Li4NbSe2Cl3 in No. 187 by HSE06+D3 → formation energy -1.75 eV atom⁻¹
ZrNi2Be2Si in No. 189 by r2SCAN → formation energy -0.53 eV atom⁻¹
Tm2NiAs2 in P63/mmc by PBE → formation energy -1.22 eV atom⁻¹
YScSe3 in No. 62 by r2SCAN+rVV10 → formation energy -2.03 eV atom⁻¹